* Ag3AsSe3 (R3c), +1.5% biaxial strain in the (0001) plane: GGA-PBEsol directionally averaged hole effective mass (harmonic mean) 0.338 mₑ, strain energy per atom 1.583 meV per atom, half-trace of the in-plane stress tensor (compression negative) 0.908 GPa
* Ga7P6As (Cm, monoclinic): GGA-PBEsol directionally averaged hole effective mass (harmonic mean) 0.192 mₑ, G_H 51.62 GPa, Young's modulus (Voigt–Reuss–Hill average) 128.2 GPa, isotropic Poisson ratio (VRH) 0.241, estimated Vickers hardness (empirical correlation) 7.794 GPa
* CuMnO2 (P-1, triclinic), P = 4.5 GPa: AM05 (remark: doubtful) directionally averaged hole effective mass (harmonic mean) 2.136 mₑ
* InGaAlAs3 (Cm, monoclinic), -1% strain applied along the [001] axis: PBEsol+D3 directionally averaged hole effective mass (harmonic mean) 0.118 mₑ
* CdCl2 (cadmium chloride) (R-3m, rhombohedral): revPBE+D3(BJ) (remark: doubtful) directionally averaged hole effective mass (harmonic mean) 1.236 mₑ
* ordered ZnS0.5Te0.5 (R3m, rhombohedral), under biaxial strain of +1.6% in the (0001) plane: PBE+D3 directionally averaged hole effective mass (harmonic mean) 0.190 mₑ, strain energy per atom 4.381 meV per atom, half-trace of the in-plane stress tensor (compression negative) 1.783 GPa
* ordered Ga0.4Al0.6Sb (Imm2, orthorhombic), under biaxial strain of -1.5% in the (100) plane: rSCAN directionally averaged hole effective mass (harmonic mean) 0.172 mₑ
* ordered Hf0.25Ti0.75O2 (P2, monoclinic), under biaxial strain of +1% in the (001) plane: r²SCAN directionally averaged hole effective mass (harmonic mean) 1.966 mₑ, strain energy per atom 2.163 meV per atom, half-trace of the in-plane stress tensor (compression negative) 3.491 GPa
* CsCu2I3 (Cmcm), +1.5% biaxial strain in the (010) plane: GGA-PBEsol directionally averaged hole effective mass (harmonic mean) 1.113 mₑ, strain energy per atom 1.328 meV per atom, half-trace of the in-plane stress tensor (compression negative) 0.426 GPa
* Ga2B3N3P2 (Cm), at 5 GPa: r²SCAN directionally averaged hole effective mass (harmonic mean) 0.366 mₑ
* ordered In0.8Al0.2N (R-3m, rhombohedral): optB88-vdW (remark: doubtful) directionally averaged hole effective mass (harmonic mean) 0.675 mₑ
* Cd5ZnS3Se3 (P3m1, trigonal): PBE+rVV10L directionally averaged hole effective mass (harmonic mean) 0.276 mₑ
* Cd2Ta2O7 (Fd-3m), +3% biaxial strain in the (110) plane: GGA-PBEsol (remark: doubtful) directionally averaged hole effective mass (harmonic mean) 1.070 mₑ
* In4GaAlP6 (P3m1, trigonal): GGA-PBEsol directionally averaged hole effective mass (harmonic mean) 0.213 mₑ, G_H 35.36 GPa, Young's modulus (Voigt–Reuss–Hill average) 91.07 GPa, elastic tensor component C11 120.9 GPa, elastic tensor component C12 49.99 GPa
* monoclinic zinc tungstate, under biaxial strain of -1% in the (100) plane: GGA-PBE (remark: doubtful) directionally averaged hole effective mass (harmonic mean) 2.086 mₑ
* LiNbO2 (P63/mmc): r²SCAN directionally averaged hole effective mass (harmonic mean) 0.663 mₑ
* ordered Sc0.5Al0.5N (R-3m, rhombohedral), +2% equibiaxial strain in (11-20), other strain components zero: GGA-PBE directionally averaged hole effective mass (harmonic mean) 0.472 mₑ, strain energy per atom 12.87 meV per atom, half-trace of the in-plane stress tensor (compression negative) 10.11 GPa
* SiGeP2O (P21, monoclinic), under biaxial strain of +0.5% in the (010) plane: r²SCAN directionally averaged hole effective mass (harmonic mean) 0.793 mₑ, strain energy per atom 0.263 meV per atom, half-trace of the in-plane stress tensor (compression negative) 0.598 GPa
* LaTaN2O (Fmmm), -2% uniaxial strain along [010]: GGA-PBEsol (remark: doubtful) directionally averaged hole effective mass (harmonic mean) 0.297 mₑ
* Ba2ZrSnO6 (P4/mmm, tetragonal): GGA-PBE directionally averaged hole effective mass (harmonic mean) 1.243 mₑ
* SnCdGe2N4 (Cm, monoclinic), cell parameters taken from SnZnGe2N4: GGA-PBE (remark: doubtful: the gap is so narrow that the bands may be inverted) directionally averaged hole effective mass (harmonic mean) 1.078 mₑ
* InAlS3 (P63/mmc, hexagonal): GGA-PBEsol directionally averaged hole effective mass (harmonic mean) 0.703 mₑ
* ordered Ba0.5Ca0.5TiO3 (Amm2, orthorhombic), +2% equibiaxial strain in (001), other strain components zero: TASK directionally averaged hole effective mass (harmonic mean) 1.356 mₑ
* defect chalcopyrite zinc aluminum selenide, -3% strain applied along the [001] axis: r²SCAN directionally averaged hole effective mass (harmonic mean) 0.508 mₑ, strain energy per atom 2.905 meV per atom, σ (uniaxial, tension positive) -1.232 GPa